Computed values

PBEsol run on Al4NiCoAg2 (P4mm) finished: volume per atom = 13.7 A^3/atom